First-principles data

When the reaction Si-C + HF → Si-F + H-C of one molecule with one Si-C bond in amorphous hydrogenated silicon carbonitride (a-SiCN:H) containing 39 at.% hydrogen (Si36N22C28H54 model) (single 1.87 Å bond chosen for low ETS, 4 C around the attacked Si, 1 H and 3 Si around the leaving C, whose other bonds make 85°, 104° and 123° with this one) is calculated with rev-vdW-DF2 on r2SCAN+rVV10 geometries (remark: not checked against measurements; the glass is a bond-switching model), the ΔE(free molecule + empty glass → pre-reaction complex) is -0.55 eV.

When the reaction P=O + NH3 → P(NH2)-OH of one molecule with one P=O bond in borophosphosilicate glass (BPSG) with 3 B and 2 P atoms per 14 Si atoms (Si28B6P4O75 cell) (at one 1.45 Å bond picked for a low transition state, with the attacked P bonded to O at 1.45, O at 1.56, O at 1.57 and O at 1.58 Å, and the double bond's O to P at 1.45 Å, the 1st of 2 such) is calculated with rev-vdW-DF2 on r2SCAN+rVV10 geometries (remark: not checked against measurements; the glass is a bond-switching model), the ΔE(free molecule + empty glass → pre-reaction complex) is -0.47 eV.

When the reaction Si-N + H2 → Si-H + H-N of one molecule with one Si-N bond in amorphous SiOCN network in which 11% of the atoms are hydrogen (simulation cell Si40O40N18C10H14) (one site chosen for a low-lying TS, bond length 1.73 Å, attacked Si neighbors: 2 O + 1 N + 1 C, leaving N neighbors: 3 Si, angles to the bond: 107°, 135°) is calculated with rev-vdW-DF2 on r2SCAN+rVV10 geometries (remark: not checked against measurements; the glass is a bond-switching model), the ΔE(free molecule + empty glass → pre-reaction complex) is -0.14 eV.

When the reaction Si-Si + H2O → Si-OH + H-Si of one molecule with one Si-Si bond in x = 1.5 composition of a-SiOₓ modeled by Si44O66 (attack on Si bonded to 1 O and 3 Si at one representative 2.31 Å bond, displacing Si bonded to 3 O and 1 Si at 105°, 111° and 116° to the breaking bond) is calculated with r2SCAN on r2SCAN+rVV10 geometries (remark: not checked against measurements; the glass is a bond-switching model), the ΔE(free molecule + empty glass → pre-reaction complex) is -0.45 eV.

When the reaction Si-CH3 + CH3OH → Si-OCH3 + CH4 of one molecule with one Si-CH3 bond in amorphous organosilicate dielectric (SiCOH) averaging 0.67 methyl groups per silicon atom (simulated as Si27C18O45H54) (at one 1.84 Å bond picked for a low transition state and for a low product, with the attacked Si bonded to 3 O and 1 C, and the leaving C to 3 H and 1 Si at angles of 109°, 112° and 112° to the bond) is calculated with PBE0-D3(BJ) on r2SCAN+rVV10 geometries (remark: not checked against measurements; the glass is a bond-switching model), the ΔE(free molecule + empty glass → pre-reaction complex) is -0.58 eV.

When the reaction Si-H + H2O → Si-OH + H2 of one molecule with one Si-H bond in amorphous hydrogenated silicon carbide (a-SiC:H) containing 42 at.% hydrogen (Si40C44H60 model) (evaluated at one typical 1.48 Å bond, with the attacked Si centre forming one Si–H bond (1.48 Å) and three Si–C bonds (1.87, 1.89, 1.90 Å), and the displaced H linked to 1 Si) is calculated with rev-vdW-DF2 on r2SCAN+rVV10 geometries (remark: not checked against measurements; the glass is a bond-switching model), the ΔE(free molecule + empty glass → pre-reaction complex) is -0.26 eV.

When the reaction Si-O + H2 → Si-H + H-O of one molecule with one Si-O bond in Si2N2O glass (one site picked for a low-lying TS, d(Si–O) = 1.63 Å, ∠Si–O–Si = 120°, attacked Si bound to 3 O + 1 N, leaving O to 2 Si) is calculated with rev-vdW-DF2 on r2SCAN+rVV10 geometries (remark: not checked against measurements; a learned potential made the glass), the ΔE(free molecule + empty glass → pre-reaction complex) is -0.11 eV.

We ran rev-vdW-DF2 on r2SCAN+rVV10 geometries on the reaction Si-CH3 + NH3 → Si-NH2 + CH4 of one molecule with one Si-CH3 bond in Si22C22O33H66 model of organosilicate glass (SiCOH) with a methyl-to-silicon ratio of 1 (scission of one 1.84 Å bond chosen for its low-energy product, with 3 O and 1 C around the attacked silicon and 3 H and 1 Si around the leaving carbon, whose other bonds lie 110°, 112° and 112° from it) (remark: not checked against measurements; the glass is a bond-switching model) and found that its ΔE(free molecule + empty glass → pre-reaction complex) is -0.22 eV.

We ran r2SCAN+rVV10 on the reaction Si-O + H2O → Si-OH + H-O of one molecule with one Si-O bond in amorphous SiO2 structure of typical density obtained via bond-switching moves (single site chosen for a low-energy product: bond length 1.64 Å, Si under attack with 4 O neighbors, departing O with 2 Si neighbors and a bond angle of 143°) (remark: not checked against measurements; the glass is a bond-switching model) and found that its ΔE(free molecule + empty glass → pre-reaction complex) is -0.34 eV.

We ran PBE0-D3(BJ) on r2SCAN+rVV10 geometries on the reaction Si-O + H2O → Si-OH + H-O of one molecule with one Si-O bond in amorphous silicon oxycarbide with 9% C and no H (modelled as Si42C10O64) (at one 1.63 Å bond picked as typical, with the attacked Si bonded to 4 O, and the leaving O to 2 Si at an angle of 134° to the bond) (remark: not checked against measurements; the glass is a bond-switching model) and found that its ΔE(free molecule + empty glass → pre-reaction complex) is -0.03 eV.

We ran r2SCAN on r2SCAN+rVV10 geometries on the reaction Si-O + H2O → Si-OH + H-O of one molecule with one Si-O bond in organosilicate glass (SiCOH) with CH2 as a quarter of its bridges (modelled as Si32C16O48H32) (at one 1.62 Å bond picked for a low product, with the attacked Si bonded to 4 O, and the leaving O to 2 Si at an angle of 162° to the bond) (remark: not checked against measurements; the glass is a bond-switching model) and found that its ΔE(free molecule + empty glass → pre-reaction complex) is -0.24 eV.

When the reaction Si-C + HF → Si-F + H-C of one molecule with one Si-C bond in amorphous hydrogenated silicon carbonitride (a-SiCN:H) containing 21 at.% hydrogen (Si46N32C26H28 model) (at one 2.03 Å Si–C bond selected for a low transition-state energy, attacked Si coordinated by 2 N and 2 C, leaving C by 4 Si at 112°, 121° and 131° to that bond) is calculated with PBE0-D3(BJ) on r2SCAN+rVV10 geometries (remark: not checked against measurements; the glass is a bond-switching model; this glass's gap and easiest reactions may be those of defects), the ΔE(free molecule + empty glass → pre-reaction complex) is -0.03 eV.